{"compound": "B2O9S2", "space_group": "C2", "method": "HSE06", "calculated band gap [eV]": 9.14}
{"compound": "LaO9P3", "space_group": "C222_1", "method": "HSE06", "calculated band gap [eV]": 7.53}
{"compound": "GeSiS4", "space_group": "I-4", "system": "start: r²SCAN", "method": "GW (G₀W₀@r2SCAN)", "calculated band gap [eV]": 4.26}
{"compound": "Al72AsN23O72", "space_group": "P3m1", "method": "HSE06", "calculated band gap [eV]": 3.98}
{"compound": "double perovskite Br6Cs2NaY", "method": "G0W0 with spin-orbit coupling", "calculated band gap [eV]": 7.07}
{"compound": "In2O7Ti2", "space_group": "Fd-3m", "method": "HSE06", "calculated band gap [eV]": 2.03}
{"compound": "HfMoAl", "space_group": "Imma", "method": "r2SCAN", "calculated band gap [eV]": 0.00}
{"compound": "CrN2", "space_group": "P6_3/mmc", "method": "HSE06", "calculated band gap [eV]": 0.72}
{"compound": "BaP2Si", "space_group": "C2/c", "method": "HSE06", "calculated band gap [eV]": 1.51}
{"compound": "AgCuSiTe4Zn", "space_group": "I-4", "method": "an optimally tuned hybrid with spin-orbit coupling", "calculated band gap [eV]": 1.68}
{"compound": "Fe2WO6", "space_group": "Pbcn", "method": "HSE06", "calculated band gap [eV]": 3.03}
{"compound": "TlMgAsO4·6H2O", "space_group": "Pmn2_1", "method": "HSE06", "calculated band gap [eV]": 6.04}